{"formula": "intermetallic Ca2LaZn2", "sg": "P4/mbm", "xc": "r2SCAN", "quadrupole coupling size (La) [MHz]": 24.7, "highest NQR line (La) [MHz]": 5.29, "field gradient Vzz (Zn) [×10²¹ V/m²]": -3.84, "field gradient's asymmetry (Zn)": 0.75, "quadrupole coupling size (Zn) [MHz]": 11.3, "highest NQR line (Zn) [MHz]": 3.12}
{"formula": "Cu3 Se2 Ta1 Te2", "sg": "Cmm2", "xc": "HSE06", "computed least direct gap [eV]": 2.37, "computed band gap with spin-orbit coupling [eV]": 1.74, "computed least direct gap with spin-orbit coupling [eV]": 2.36}
{"formula": "yttrium gold telluride YAuTe2", "sg": "Imm2", "xc": "r2SCAN+rVV10", "energy of formation [eV/atom]": -0.95}
{"formula": "cesium calcium nickel fluoride Cs4CaNi3F12", "sg": "R-3m", "xc": "r2SCAN+U", "gap slope with pressure [meV/GPa]": 23.8, "computed gap slope with log volume [eV]": -1.23, "computed least direct gap slope with log volume [eV]": -1.29, "log moment slope with log volume": -0.01, "hydrostatic bulk modulus [GPa]": 51.6}
{"formula": "intermetallic Y4PdGa12", "sg": "Im-3m", "xc": "r2SCAN", "electrons per atom (filled shells, Y 4d)": 2.3, "band centre from the Fermi level (filled shells, Y 4d) [eV]": -2.72, "electrons per atom (filled shells, Pd 4d)": 9.2, "band centre from the Fermi level (filled shells, Pd 4d) [eV]": -3.91, "electrons per atom (filled shells, Ga 4s)": 1.1, "band centre from the Fermi level (filled shells, Ga 4s) [eV]": -6.41}
{"formula": "aluminum oxyfluoride", "sg": "P21/c", "xc": "r2SCAN", "energy of formation [eV/atom]": -3.50}
{"formula": "Ge1 O3 Rb2", "sg": "P21/c", "xc": "r2SCAN", "electrons per atom (filled shells, O 2p)": 5.1, "band centre from the valence band top (filled shells, O 2p) [eV]": -1.42}
{"formula": "LaHfAu2Ga2", "sg": "P-6m2", "xc": "r2SCAN", "electrons per atom (filled shells, La 5d)": 2.1, "band centre from the Fermi level (filled shells, La 5d) [eV]": -2.09, "electrons per atom (filled shells, La 4f)": 0.1, "band centre from the Fermi level (filled shells, La 4f) [eV]": -1.79, "electrons per atom (filled shells, Hf 5d)": 3.0, "band centre from the Fermi level (filled shells, Hf 5d) [eV]": -2.75}
{"formula": "Sr3Ag4In2", "sg": "C2/m", "xc": "r2SCAN", "mean Bader basin volume (Sr) [Å³]": 21.0, "mean Bader basin volume (Ag) [Å³]": 30.8, "mean Bader basin volume (In) [Å³]": 31.0}
{"formula": "intermetallic YPd4In8", "sg": "I4/mmm", "xc": "r2SCAN", "mean Bader charge (Y) [e]": 1.60, "mean Bader charge (Pd) [e]": -0.71, "mean Bader charge (In) [e]": 0.15}
{"formula": "intermetallic NiCu3", "sg": "Pm-3m", "xc": "r2SCAN", "reflectance (450 nm) [%]": 61, "reflectance (550 nm) [%]": 64, "reflectance (633 nm) [%]": 61, "reflectance (650 nm) [%]": 61}
{"formula": "CeCl2F2", "sg": "Cmmm", "xc": "r2SCAN+rVV10", "energy of formation [eV/atom]": -3.09}
{"formula": "potassium copper telluride KCu3Te2", "sg": "C2/m", "xc": "r2SCAN + spin-orbit coupling", "valence spin splitting [meV]": 0.00, "valence spin splitting coefficient α [eV Å]": 0.00, "conduction spin splitting [meV]": 0.00, "conduction spin splitting coefficient α [eV Å]": 0.00}
{"formula": "rubidium thorium rhenium nitride Rb2ThRe2N6", "sg": "C2/m", "xc": "r2SCAN", "hole mass (along b) [m_e]": 0.99, "hole mass (at 2° from a) [m_e]": 1.1, "hole mass (at 2° from the normal to the ab plane) [m_e]": 13}
{"formula": "HfV2Pd9", "sg": "P4/mmm", "xc": "r2SCAN", "volume [Å³/atom]": 15.0}
{"formula": "intermetallic Rh2Ga3", "sg": "P-3m1", "xc": "r2SCAN", "permittivity at 633 nm (ε1)": 0.22, "permittivity at 633 nm (ε2)": 16}
{"formula": "intermetallic La5MgGa4", "sg": "P4/mmm", "xc": "r2SCAN", "electrons per atom (filled shells, Ga 4p)": 1.9, "band centre from the Fermi level (filled shells, Ga 4p) [eV]": -1.45}
{"formula": "C18H14MnN8O4", "sg": "P-1", "xc": "r2SCAN+rVV10", "net moment [μB/atom]": 0.11}
{"formula": "C12H12N2O3", "sg": "P-1", "xc": "r2SCAN+rVV10", "bulk over shear modulus": 2.45, "longitudinal sound speed [km/s]": 4.09, "transverse sound speed [km/s]": 2.10, "mean sound speed [km/s]": 2.35, "Debye temperature [K]": 338, "minimum lattice thermal conductivity [W/(m K)]": 1.1}
{"formula": "intermetallic Mg2CoZn", "sg": "Imm2", "xc": "r2SCAN", "field gradient Vzz (Co) [×10²¹ V/m²]": -2.50, "field gradient's asymmetry (Co)": 0.35, "quadrupole coupling size (Co) [MHz]": 25.4, "highest NQR line (Co) [MHz]": 5.38, "field gradient Vzz (Zn) [×10²¹ V/m²]": 2.42, "field gradient's asymmetry (Zn)": 0.71}
{"formula": "intermetallic Ta5Ga3", "sg": "I4/mcm", "xc": "r2SCAN", "nearest neighbours (Ga–Ga) [Å]": 2.53, "nearest neighbours (Ta–Ga) [Å]": 2.62}
{"formula": "Pb6HgCl12", "sg": "R-3", "xc": "r2SCAN+rVV10", "mean Bader charge (Pb) [e]": 1.35, "mean Bader charge (Hg) [e]": 0.02, "mean Bader charge (Cl) [e]": -0.67}
{"formula": "Bi2PdZrO6", "sg": "C2", "xc": "r2SCAN", "bulk over shear modulus": 2.73, "longitudinal sound speed [km/s]": 4.35, "transverse sound speed [km/s]": 2.16, "mean sound speed [km/s]": 2.42, "Debye temperature [K]": 298, "minimum lattice thermal conductivity [W/(m K)]": 0.82}
{"formula": "strontium copper gallium germanide Sr2Cu3GaGe4", "sg": "P-4m2", "xc": "r2SCAN", "permittivity at 633 nm (ε1)": 3.9, "permittivity at 633 nm (ε2)": 12}
{"formula": "Ca2Cu15Al2", "sg": "R-3m", "xc": "r2SCAN", "field gradient Vzz (Ca) [×10²¹ V/m²]": 0.48, "field gradient's asymmetry (Ca)": 0.00, "quadrupole coupling size (Ca) [MHz]": 0.476, "highest NQR line (Ca) [MHz]": 0.102, "field gradient Vzz (Al) [×10²¹ V/m²]": -0.59, "field gradient's asymmetry (Al)": 0.00}
{"formula": "intermetallic ScNiGa3", "sg": "Pnma", "xc": "r2SCAN", "mean Bader charge (Sc) [e]": 1.51, "mean Bader charge (Ni) [e]": -0.78, "mean Bader charge (Ga) [e]": -0.24}
{"formula": "lanthanum platinum arsenide La2Pt8As", "sg": "Amm2", "xc": "r2SCAN", "states at the Fermi level [per eV per atom]": 0.41}
{"formula": "C16H28N2O10PtS4", "sg": "P-1", "xc": "r2SCAN+rVV10", "cohesive energy with spin-orbit coupling [eV/atom]": 4.49}
{"formula": "potassium silver ytterbium chloride K2AgYbCl6", "sg": "R-3m", "xc": "HSE06", "computed band gap [eV]": 2.55}
{"formula": "scandium nickel copper boride ScNi3CuB", "sg": "P6/mmm", "xc": "r2SCAN", "interband ε2 (0.5 eV)": 73, "interband ε2 (0.75 eV)": 49, "interband ε2 (1 eV)": 44, "interband ε2 (1.25 eV)": 34, "interband ε2 (1.5 eV)": 28, "interband ε2 (2 eV)": 15}
{"formula": "intermetallic Ni7Zn2Ga3", "sg": "Fmmm", "xc": "r2SCAN", "volume [Å³/atom]": 11.5}
{"formula": "nickel arsenide Ni12As5", "sg": "I4/m", "xc": "r2SCAN", "energy of formation [eV/atom]": -0.22}